Simulation summary

With DFT-HSE06, we obtain for Al substituting for Ga, with F added, near the a-HfO₂/a-InGaZnO₄ interface (1.0 Å into the amorphous InGaZnO4 from interface 1) (remark: one site in one model; the passivant doesn't stay bonded at the defect; includes a wider rearrangement of the stack; not checked against measurements) a binding energy (positive if bound) relative to interstitial F 5.0 Å into the amorphous InGaZnO4 (Fermi level at the VBM of amorphous InGaZnO4) of 3.75 eV and a binding energy (positive if bound) relative to interstitial F 5.0 Å into the amorphous InGaZnO4 (Fermi level at mid-gap of amorphous InGaZnO4) of 1.13 eV.
With harmonic transition-state theory on rev-vdW-DF2, we obtain for the reaction Si2H6* → 2 SiH3* on Ni/Si-terminated NiSi(111) precovered with 6.9 Cl per nm² (1.16 nm² cell) (remark: this method missed its lab check on clean surfaces' barriers; the surface itself rearranges; the layer rearranges into a higher form than its reference, and a lower one may exist; only an estimate, as no saddle converged) a log10 of the forward rate constant in s⁻¹ (200 °C) of -1.4, a log10 of the forward rate constant in s⁻¹ (300 °C) of 0.9, a log10 of the forward rate constant in s⁻¹ (400 °C) of 2.5, a log10 of the backward rate constant in s⁻¹ (300 °C, per site at unit coverages) of -2.9 and a log10 of the reaction probability per collision from the gas (300 °C, if the layer doesn't block it) of -12.0.
With DFT-HSE06, we obtain for B on Mg's site next to a vacancy of O in MgO (Fm-3m) (charge 0, spin 1/2, about Cs symmetry, nucleus: O with 1 B at 1.50 Å and 5 Mg at 2.09 to 2.40 Å, 1.5 Å from the atom with the most spin, mean of 2 alike) a principal ¹⁷O hyperfine value (smallest in size) of -10.9 MHz, a principal ¹⁷O hyperfine value (middle in size) of -14.8 MHz, a principal ¹⁷O hyperfine value (largest in size) of -31.8 MHz and a core-polarization part of the isotropic ¹⁷O hyperfine coupling of 2.51 MHz.
With r²SCAN+rVV10, we obtain for single In atom on free-standing ML 1H-WSe₂ with an in-plane Se divacancy, both vacancies in the top face at adjacent sites (where it lands from above) a shortest In-Se distance of 3.22 Å.
Calculations on the reaction O-H* + Ni(iPr-amd)2 → O-Ni(iPr-amd)* + HiPr-amd (first ligand exchange; iPr-amd = N,N'-diisopropylacetamidinato) on hydroxylated α-cristobalite SiO₂(101) with 4.9 single silanols per nm² (1.63 nm² cell) with rev-vdW-DF2//r²SCAN+rVV10 (remark: r2SCAN+rVV10 missed its lab check on barriers; a spin crossing wasn't calculated; the path was followed in a higher electronic state; the saddle covers only part of the step) yield an activation barrier (from the adsorbed state) of 0.48 eV, a transition-state energy (relative to the separated reactants) of -1.43 eV, a reverse barrier (from the adsorbed products) of -0.08 eV and an overall barrier (largest rise from any state to a later one, desorption included) of 1.43 eV.
Calculations on substitutional Hf on the In site (Hf_In) in ordered In₀.₂₅Al₀.₇₅P (P4̄3m, #215) (an ordered alloy) with r²SCAN with HSE06 band edges + a polaron self-interaction correction (remark: this method missed its lab check on levels) yield a zero phonon line (hole capture at charge 0) of 1.89 eV, a relaxation energy (hole capture at charge 0) of 0.12 eV and an emission width at 300 K (hole capture at charge 0) of 0.19 eV.
With rev-vdW-DF2//r²SCAN+rVV10, we obtain for the reaction O(g) → O(surface) on pristine CoSi₂(111) slab with Si-Co-Si trilayer termination after O adsorption at 8.2 per nm² (1.10 nm² cell) (remark: not checked against measurements; a rebuilt layer, which a real surface needn't reach) a mean reaction energy (from zero up to this coverage) of -6.74 eV.
Calculations on Hf_Ta in a-Ru₃₇Ta₃₇N₂₆ (mean over sites) with PBEsol on r²SCAN geometries (remark: not checked against measurements; a learned potential made the glass; only 2 sites gave a value) yield a substitution energy (against bulk Hf and bulk Ta) of -0.68 eV.
Calculations on SiH₂I₂* on Co/Si-terminated CoSi(100) with 1.9 EtCp/nm² (1.56 nm² cell) with RPBE//rev-vdW-DF2 (remark: the same calculation in rev-vdW-DF2 missed its lab check on clean surfaces; it may split as it lands; an adsorbate has partly split; an adsorbed state may be short-lived; the clean surface's cell may differ in width) yield a change in adsorption energy from the clean surface (positive if weaker) of 0.29 eV.
With r²SCAN-D4//ωB97X-D3(BJ), we obtain for the gas-phase dissociative ionization e⁻ + IrCp(CO)(thf) → Ir(CO)(thf)⁺ + Cp + 2 e⁻ (thf: tetrahydrofuran) (remark: not checked against measurements) a thermochemical threshold energy at 0 K of 10.07 eV.
Calculations on In migration along the Ti-terminated Cu(111)/TiN(111) coincidence interface (matched at 4:3 surface cells, rotated by 30°, TiN strained by -2.4% and -2.4%) with DFT-r2SCAN (remark: this method missed its lab check; an idealized interface; may depend on the cell's width) yield an energy of the In interstitial or interstitialcy above the most stable state of In there of 3.47 eV.
With ωB97M-V/SMD//B3LYP-D4, we obtain for the second intermediate in the aqueous cleavage of the Si-N bond of Si(OH)3-NHSi(NH2)3 (a cluster model of silicon nitride) by water (helped by H3PO4) (3 further explicit waters, etchant at 1 mol/L, associative path; at this point: adduct) a Si-N Wiberg bond order (bond to the leaving group) of 0.70, an intrinsic atomic orbital charge on the central Si of 1.83 e and an intrinsic atomic orbital charge on the leaving N of -1.19 e.
Calculations on gaseous TeH(CF3) (name: hydrido(trifluoromethyl)tellurium) with binary-encounter-Bethe (BEB) theory on G0W0 levels//ωB97X-D3(BJ) (remark: not checked against measurements) yield a total electron-impact ionization cross section at 10 eV of 0.194 Å², a total electron-impact ionization cross section at 12 eV of 0.691 Å², a total electron-impact ionization cross section at 15 eV of 1.65 Å², a total electron-impact ionization cross section at 20 eV of 3.42 Å², a total electron-impact ionization cross section at 30 eV of 6.42 Å² and a total electron-impact ionization cross section at 50 eV of 9.06 Å².
With TASK on r²SCAN geometries, we obtain for cubic SrTiO₃:W (Pm-3m) with W_Ti on 3.7% of Ti sites, 6.2×10²⁰ cm⁻³ (periodic array of neutral dopants, at the undoped r2SCAN lattice, no spin-orbit coupling) (remark: the same calculation in HSE06 missed its lab check) a theoretical change in the band gap (undoped host with as many electrons in jellium) of 0.120 eV, an optical effective mass (undoped host with as many electrons in jellium) of 0.775 m_e and a unscreened plasma energy (undoped host with as many electrons in jellium) of 1.49 eV.
Calculations on the reaction ZrBr2* + 2 F* → Zr vacancy + ZrF2Br2(g) at a top Zr atom (originally bonded to 6 F; already out on the surface, 6.4 Å from its lattice site) on m-ZrO₂(1̄11) fluorinated to 18.0 F per nm² (in a rebuilt form of the surface, 1.33 nm² cell) with RPBE//r²SCAN+rVV10 (remark: not checked against measurements; the surface has many rebuilt forms, and lower ones may exist; the surface is metastable, as it has a lower form) yield a desorption energy of the etch product of 0.95 eV.
Calculations on an ordered monolayer of the silanetriol C10H7F17O3Si (O-H* + R-Si(OH)3 → O-Si(OH)2R* + H2O, R = 1H,1H,2H,2H-perfluorodecyl) on hydroxylated monoclinic HfO2(001), with 7.6 bridging OH per nm² (3.79 molecules per nm², 1 per cell) with r²SCAN+rVV10 on rev-vdW-DF2 geometries (remark: this kind of calculation missed its lab check; such changes were mostly too negative; the silanes aren't cross-linked) yield a change in work function on coating (the step in the vacuum level, with no band bending) of 1.30 eV.
Calculations on an O atom (bonded to 2 In and 2 Zn; 2.92 Å from the defect) at an O vacancy (charge 0; the missing O was bonded to 3 In and 1 Zn; nearest metals Zn at 1.6 Å, In at 2.0 Å, In at 2.0 Å, In at 2.9 Å and In at 3.1 Å) in amorphous In-Zn oxide (In:Zn = 1:1) with HSE06 on r²SCAN geometries (remark: such values missed their lab check; a learned potential made the glass) yield a quadrupole coupling C_Q of ¹⁷O of 5.61 MHz.
With r²SCAN ΔSCF on r²SCAN+rVV10 geometries, we obtain for a C atom (in a molecule with no bond to the surface; bonded to 2 H, N and C; one of 8 alike) of intact adsorbed Hf(NEt2)4 on β-Si₃N₄(0001) (6.0 NH₂/nm², 6.0 NH/nm²) (coverage 0.67 per nm²) (remark: not checked against measurements) a core-level C 1s binding-energy shift (relative to C bonded to 2 H, N and C in gaseous Hf(NEt2)4, a mean over 8 such atoms) of -0.97 eV, an initial-state part of the C 1s shift (relative to C bonded to 2 H, N and C in gaseous Hf(NEt2)4, a mean over 8 such atoms) of -0.16 eV and a final-state (screening) part of the C 1s shift (relative to C bonded to 2 H, N and C in gaseous Hf(NEt2)4, a mean over 8 such atoms) of -0.81 eV.
With binary-encounter-Bethe (BEB) theory on G0W0 levels//ωB97X-D3(BJ), we obtain for gaseous InCl3(py) (name: trichloro(pyridine)indium) (remark: not checked against measurements) a total electron-impact ionization cross section at 100 eV of 26.0 Å², a total electron-impact ionization cross section at 200 eV of 20.7 Å², a total electron-impact ionization cross section at 500 eV of 12.3 Å² and a total electron-impact ionization cross section at 1000 eV of 7.46 Å².
With DFT-r2SCAN, we obtain for O on F's site next to O on F's site in CaF2 (Fm-3m) (charge 0, D2h symmetry, atom: the other of the defect's two O, with 1 O and 4 Ca as neighbours) a single-atom (Einstein) wavenumber (stiffest axis, with all other atoms held) of 578 cm-1, a single-atom (Einstein) wavenumber (middle axis, with all other atoms held) of 439 cm-1 and a single-atom (Einstein) wavenumber (softest axis, with all other atoms held) of 227 cm-1.
With r²SCAN+rVV10, we obtain for rutile-phase TiO₂ containing 1 Dy and 1 Ta in place of Ti atoms per 16 formula units (lowest arrangement found, stress-free, space group Cm, the ideal rutile cell's axes a ≤ b) (remark: not checked against measurements; the rutile cell can't hold a distortion that may lower it; functionals disagree on how polar it is; undoped rutile TiO2 comes out much too soft; includes local shifts around the defects) a mean polar displacement of Ti along a of 0.001 Å, a mean polar displacement of Ti along b of 0.001 Å and a mean polar displacement of Ti along c of 0.043 Å.
With r²SCAN with half a core hole, we obtain for an O atom (neighbours Ga at 1.83 Å (which has 4 O), Ga at 1.86 Å (4 O), In at 2.27 Å (5 O); 3.31 Å from the defect) at an O vacancy (charge 0; the missing O was bonded to 3 Ga; nearest metals Ga at 1.7 Å, Ga at 2.2 Å, Ga at 2.2 Å, Ga at 3.4 Å and Ga at 3.5 Å) in amorphous indium-gallium oxide (1:5 In:Ga) (1 eV broadening, energy scale calibrated to ZnO's measured peak) (remark: such values missed their lab check; a learned potential made the glass; includes a lasting rearrangement of the glass) an onset of the O K-edge absorption (where the cross-section reaches 0.25 Mb) of 532.54 eV, a centroid of the O K-edge absorption (over 528 to 548 eV) of 538.99 eV, a peak energy of the O K-edge absorption (1st of 4 peaks) of 534.6 eV, a peak energy of the O K-edge absorption (2nd of 4 peaks) of 536.8 eV, a peak energy of the O K-edge absorption (3rd of 4 peaks) of 540.2 eV and a peak energy of the O K-edge absorption (4th of 4 peaks) of 545.1 eV.
With r²SCAN ΔSCF, we obtain for an O atom (neighbours Ga at 1.82 Å (which has 4 O), Ga at 1.88 Å (4 O), In at 2.23 Å (6 O); 1.76 Å from the defect) at an O vacancy (charge +2; the missing O was bonded to 1 In and 2 Ga; nearest metals Ga at 1.9 Å, Ga at 2.3 Å, In at 2.5 Å, In at 3.0 Å and Ga at 3.2 Å) in a-In–Ga–Zn–O with cation ratio In:Ga:Zn = 2:3:1 (remark: not checked against measurements; a learned potential made the glass; without the cell's charged background, about 0.2 eV higher per unit of positive charge) a core-level O 1s binding-energy shift (relative to its element's mean in the defect-free film) of 0.89 eV.
Calculations on an ordered monolayer of the amine C10H6F17N (R-NH2 → RNH2*, R = 1H,1H,2H,2H-perfluorodecyl) on bare monoclinic ZrO2(001) (2.48 molecules per nm², 2 per cell) with optB88-vdW on rev-vdW-DF2 geometries (remark: not checked against measurements; the surface may rebuild to a lower form; includes a rearrangement of the surface) yield a reaction energy per molecule (from the uncoated surface and the gas, negative if favourable) of -2.59 eV.